{"formula": "H-covered diamond(111)", "case": "neutral N atom on C's site, 0.88 nm² cell", "xc": "r2SCAN+rVV10", "remark": "a carrier lies partly on the slab's underside; includes a rearrangement of the surface", "mean length of the N atom's bonds to the host (in the second atomic layer) [Å]": 1.47, "mean length of the N atom's bonds to the host (in the third atomic layer) [Å]": 1.48}
{"formula": "hydrogen-passivated silicon (001) 2×1 surface at +3.0% strain parallel to the surface", "case": "neutral N atom on Si's site, periodic surface cell, 2.51 nm²", "xc": "r2SCAN+rVV10", "remark": "includes a rearrangement of the surface", "mean N–host bond length ⟨d⟩ at a site in the outermost atomic layer [Å]": 2.01, "average N bond length to host neighbours, layer 3 (under a dimer row) [Å]": 1.83, "mean N–host bond distance at a fourth-layer site between the dimer rows [Å]": 1.86, "average N–host bond length, fourth atomic layer, beneath a dimer row [Å]": 1.85}